Simulation summary

formula	symmetry	system	functional	remark	energy of formation [eV]
Hf5 S5 Se3 Te2	Cm	neutral Te_Se (site 3 of 3), 30-atom cell, from the pure elements	PET-MAD-S 1.6+D3(BJ) (machine-learned potential)	-	0.8
As5 Ga1 In5 N1	P1	neutral V_In (site 3 of 5), 24-atom cell, from the pure elements	r²SCAN	doubtful	3.4